Computed values

ordered Hf0.5Ti0.5VO4(0 1 0) surface [Cmmm, No. 65], 9.9 Å thick layer by r2SCAN+rVV10 => magnetization M 0.17 μB/atom